First-principles data

We ran r²SCAN+rVV10//rev-vdW-DF2 on the Cl-transfer step from adsorbed SiHCl3 to the Ru(0001) surface, SiHCl3* → SiHCl2* + Cl* (remark: not checked against measurements) and found that its energy of reaction with all species adsorbed separately is -2.99 eV.
We ran r²SCAN+rVV10 on the etch step (*N)2(*NH)Si(OH) + HF(g) → (*N)2SiF(OH)···*NH2 (HF adding across the Si-N back bond (to *NH), with a neighbouring group of the surface as the proton's relay) on β-Si3N4(0001) with OH and NH coverages of 6.0 and 6.0 nm⁻² (1.50 nm² cell) (remark: this method missed its lab check on barriers; the surface is metastable, as it has a lower form) and found that its activation energy from the adsorbed state is 1.06 eV, its barrier height relative to the separated reactants is 0.47 eV and its reverse barrier height is 0.15 eV.
We ran DFT-r2SCAN on the F_i-H_i complex in baddeleyite (O2Zr) (charge 0, C1 symmetry, local vibrational mode: the 2nd highest of 2, a bend or wag of H across its bond to O) (remark: the structure may be metastable in r2SCAN) and found that its mode kinetic energy fraction on the defect H is 0.83 and its mode kinetic energy fraction on O at 0.97 Å from the defect's H is 0.10.
We ran r²SCAN + T-matrix and Boltzmann transport on a Hg_Ga center in GaN (charge -1, no free-carrier scattering, 1e20 defects/cm³, 300 K, relaxation-time approximation) (remark: this method missed its lab check on dopants that give free carriers; the defect's scattering is probably a little low) and found that its frequency below which phonons carry 50% of the heat is 3.8 THz and its cutoff phonon mean free path for 50% accumulation of κ_lat is 130 nm.
When the reaction O-H* + Ru(C6H6)(chd) → O-Ru(C6H6)(chd·H)* (Ru(C6H6)(chd) = (benzene)(1,3-cyclohexadiene)ruthenium) at a full inhibitor layer of (dimethylamino)trimethylsilane (bound by SiMe3(NMe2) + H* → SiC3H9* + C2H7N; 0.7 per nm²) on SiOCH, modeled as methylated amorphous SiO2 with 2.8 Si-CH3 and 1.4 OH per nm² (1.45 nm² cell, gas at 10 Pa) is calculated with transition-state theory on ωB97M-V//r²SCAN+rVV10 (remark: not checked against measurements; one patch of a glass that a learned potential made; the slab may have a lower form; with estimated vibrations), the Arrhenius parameter Ea for the rate constant from the adsorbed state at 250 °C is 1.89 eV, the lg(k/s⁻¹) for the reaction starting from the adsorbed state, 250 °C is -6.6, the log10 of the rate constant of the reverse reaction in s⁻¹ at 250 °C is 0.2 and the log10 of the one-way (forward) rate per site in s⁻¹ at 250 °C, with no reverse reaction is -14.5.
When a Si dangling bond (backed by three Si, a centre of the Pb family) near the interface of Si2N2O on (001) silicon (0.8 Å into the Si from interface 1, total charge +1, reaction: Si-H → bare Si + H in a nearby bond) is calculated with DFT-r2SCAN (remark: one path at one site in one model; only H's modes are counted; the same calculation in HSE06 missed its lab check), the ΔE_ZPE‡ (forward, H) is -0.065 eV, the zero-point vibrational energy (ZPVE) correction to the forward barrier height, deuterium case is -0.046 eV, the ZPE correction to the reverse activation energy (H) is -0.056 eV, the ΔZPE of the reverse barrier with deuterium is -0.040 eV, the ΔE_ZPE (reaction, H) is -0.009 eV and the reaction ZPE change, products minus reactants, with D is -0.006 eV.
We ran ωB97X-D3(BJ) on the gas-phase ligand exchange Mo((CH3)3CN)2(N(CH3)2)2 + Si2H6 → MoH((CH3)3CN)2(N(CH3)2) + CH3N(CH3)SiH2SiH3 and found that its activation entropy at 298 K and 1 bar relative to the separated reactants on the singlet surface is -215.1 J/(mol K) and its ZPE correction to the singlet barrier height measured from the isolated reactants is 12.4 kJ/mol.
When the reaction SiH2Cl2(g) → SiHCl2* + H* (dissociative adsorption) at the two atoms of one dimer (bare Si and bare Si) on clean Si(001)-(2×1) (2.36 nm² cell) is calculated with r²SCAN+rVV10 (remark: not checked against measurements), the adsorption energy prior to reaction, negative for binding is -0.41 eV and the energy change on going from the separated reactants to the product is -2.39 eV.
When a Zn_Si center in 4H-CSi (4H polytype, charge -1, spin 1/2, on the hexagonal site of Si, about Cs symmetry, nucleus: Si with 4 C at 1.86 to 1.90 Å, 1.86 Å from the atom with the most spin, mean of 2 alike) is calculated with DD-PBE0 on HSE06 geometries (remark: the isotropic part lacks core polarization), the A_iso(²⁹Si) is 23.1 MHz and the silicon-29 dipolar hyperfine coupling constant (A∥ − A_iso)/2 is -0.73 MHz.
When an O atom (bonded to Al and 2 Ru of the surface) of adsorbed atomic O on bare RuAl(110) (coverage 1.00 per nm²) is calculated with r²SCAN+rVV10, the O–Al bond length to the surface is 1.79 angstrom, the O–Ru bond length to the surface is 2.01 angstrom and the vertical distance above the highest heavy atom of the adsorbate-free surface is 1.1 angstrom.
When a C atom (in C9H24HfN3; bonded to 2 H, N and C; one of 3 alike) of the adsorbed product of the step Hf(NEtMe)4 → Hf(NEtMe)3* + NEtMe* on bare monoclinic HfO2(-111) (coverage 0.76 per nm²) is calculated with r²SCAN ΔSCF on r²SCAN+rVV10 geometries (remark: its lab check passed, but had no case like this; the product may have lower forms), the C 1s core-level binding energy (CLBE, from the surface's pre-adsorption vacuum level, aligned to one measured peak) is 290.99 eV.
When substitutional B on Si sites at the MoSi2(110)/TaN(0001) interface (tetragonal MoSi2, Ta-terminated WC-type TaN) (one solute atom per 0.71 nm², matched at 4:9 surface cells, rotated by 0.1°, TaN strained by 2.8% and 2.5%) is calculated with DFT-PBEsol (remark: the same calculation in r2SCAN missed its lab check; an idealized interface, with no sites tried inside the TaN; the conductor would break within itself first), the effect of solute on work of separation, per solute atom, Rice-Wang (positive = cohesion-enhancing, negative = embrittling), MoSi2-side fracture surface carrying the solute is 0.99 eV.
We ran r²SCAN-D4/SMD//B3LYP-D4 on Si-Si scission by HF2⁻(aq) (Si model cluster: Si(SiH3)2F-SiH3) (3 further explicit waters, etchant at 1 mol/L, associative path) (remark: this method missed its lab check; no saddle was found, so a constrained structure stands in for it) and found that its ΔG of TS1 for Si-F bond formation at 25 °C with respect to the separate reactants is 38.5 kJ/mol.
When dissociative electron capture by gaseous GeO(OH) to give Ge(OH) + O⁻ is calculated with r²SCAN-D4//ωB97X-D3(BJ) (remark: not checked against measurements), the thermochemical onset at 0 K is 2.85 eV.
We ran r²SCAN+rVV10//rev-vdW-DF2 on the reaction cyclo[C(CH3)CH2CH2CHCH]* → MeCpH* + H* on Rh(111) (MeCpH: 1-methylcyclopentadiene) (remark: the same calculation in rev-vdW-DF2 missed its lab check; the saddle is mainly another motion than the bond's breaking; the slab's lower magnetic state isn't used) and found that its activation energy from the adsorbed reactant is 0.42 eV.
We ran DFT-HSE06 on a vacancy of Al in alpha-Al2O3 [R-3c] (charge +3, spin 2, about C1 symmetry, nucleus: O with 4 Al at 1.88 to 2.03 Å, 2.47 Å from the atom with the most spin) (remark: a lower, rearranged state exists; the state is in doubt; the ground state is unsure) and found that its ¹⁷O A-tensor eigenvalue of smallest magnitude is 1.23 MHz, its ¹⁷O A-tensor eigenvalue of intermediate magnitude is 1.26 MHz, its ¹⁷O A-tensor eigenvalue of largest magnitude is -20.1 MHz and its core-polarization contribution to the ¹⁷O isotropic hyperfine coupling constant is 5.91 MHz.
We ran DFT-HSE06 on a C_Ti center in rhombohedral BaO3Ti and found that its q_min (lowest stable charge state) is 0.00 e.
We ran PBE0-D3(BJ)//ωB97X-D3(BJ) on the dissociative attachment of a free electron to SiFBrI (gas phase, products SiBrI⁻ and F) (remark: not checked against measurements) and found that its thermochemical onset at 0 K is 2.95 eV.
We ran r²SCAN+rVV10 on a neutral Al atom on In's site in adsorbate-free InP(001) in the 2×4 mixed-dimer structure (2.77 nm² cell) (remark: this method missed its lab check) and found that its total-energy difference E_surface layer − E_6th layer is 0.98 eV, its segregation energy from the sixth atomic layer to the second atomic layer (a fourfold site next to one cation) (negative if favourable) is 0.32 eV, its segregation energy from the sixth atomic layer to the second atomic layer (a fourfold site next to two cations) (negative if favourable) is 0.70 eV, its segregation energy from the sixth atomic layer to the second atomic layer (a threefold site next to one cation) (negative if favourable) is 0.72 eV and its energy of the atom in the fourth layer relative to the sixth layer is -0.05 eV.
We ran rev-vdW-DF2 on the O-transfer step from adsorbed CH3C(O)CHC(O)O to the Cu(111) surface, CH3C(O)CHC(O)O* → CH3C(O)CHCO* + O* and found that its d(C–O) at the transition state for the bond being cleaved is 2.48 angstrom, its ν‡ (magnitude of the imaginary frequency, fixed slab) is 56 1/cm, its Bader charge on the adsorbate in the transition state (net) is -1.02 e and its zero-point vibrational energy correction to the forward reaction barrier is -0.06 eV.
When a Zn atom (bonded to 5 O; to 4 O without the defect; 2.54 Å from the defect) at interstitial H (charge -1; as a hydroxyl; nearest metals Zn at 2.5 Å, Zn at 2.5 Å, Zn at 3.2 Å, Ga at 3.6 Å and In at 3.6 Å) in amorphous InGaZnO4 of low density (4.75 g/cm³) is calculated with DFT-r2SCAN (remark: not checked against measurements; a learned potential made the glass; metals trap two of the electrons, and in HSE06 such forms are almost never as stable as charge +1; without the cell's charged background, about 0.2 eV higher per unit of positive charge; with the core hole its sign may differ), the initial-state ΔBE(Zn 1s) vs. the Zn mean in the defect-free film is -0.60 eV and the defect-induced initial-state shift in the Zn 1s binding energy of the same atom is -0.08 eV.
When a C atom (in C2H6N; bonded to 3 H and N; one of 2 alike) of the adsorbed product of the step Hf(NMe2)4 → Hf(NMe2)3* + NMe2* on clean Mo(110) (coverage 0.89 per nm²) is calculated with RPBE ΔSCF on r²SCAN+rVV10 geometries (remark: its lab check passed, but had no case like this; the product may have lower forms), the EB(C 1s) (EF = 0, calibrated to one experimental line) is 285.40 eV.
When a Ga atom (bonded to 4 O at 1.81 to 1.93 Å) in a-InGaZnO (In:Ga:Zn = 1:2:1) (defect-free, quenched sample 1) is calculated with DFT-r2SCAN (remark: such values missed their lab check; a learned potential made the glass), the ⁷¹Ga QCC (C_Q) is 16.7 MHz and the EFG asymmetry parameter η is 0.64.
We ran LAK on Rh3Si2Y [No. 74] (r2SCAN structure, axes c < a < b) and found that its G/A (ballistic) across (111) is 0.201 ×10¹⁵ S/m².